Q: What does transition-state theory on ωB97M-V//r²SCAN+rVV10 give for the reaction O-[C6H15Si]* + Hf(NMe2)4 → O-Hf(NMe2)3* + [C6H15Si]NMe2 (Hf(NMe2)4 = tetrakis(dimethylamido)hafnium) at a full inhibitor layer of butyl(dimethylamino)dimethylsilane (bound by SiMe2(nBu)(NMe2) + H* → SiC6H15* + C2H7N; 2.5 per nm²) on OH-terminated amorphous HfO2 (6.7 OH nm⁻²) (1.19 nm² surface unit cell, gas-phase pressure of 10 Pa) (remark: not checked against measurements; from a constrained structure, not a true saddle; one patch of a glass that a learned potential made; the final products' energy is unknown; with estimated vibrations)?
A: The log10 of the site-normalised net rate (s⁻¹) at 150 °C, parallel reactions not considered is -47.5, the log10 of the site-normalised net rate (s⁻¹) at 250 °C, parallel reactions not considered is -39.9 and the log10 of the site-normalised net rate (s⁻¹) at 350 °C, parallel reactions not considered is -34.8.